{"compound": "non-crystalline InGaZnO4 formed by cooling at 270 kelvin per picosecond", "system": "Ga atom (bonded to 5 O; 3.64 Å from the defect) at interstitial H (charge +1; as a hydroxyl; nearest metals Ga at 2.3 Å, Ga at 2.5 Å, In at 3.2 Å, Ga at 3.4 Å and In at 3.5 Å)", "method": "HSE06 on r2SCAN geometries", "remark": "such values missed their lab check; a learned potential made the glass; includes a lasting rearrangement of the glass", "⁷¹Ga quadrupolar coupling constant C_Q [MHz]": 9.7}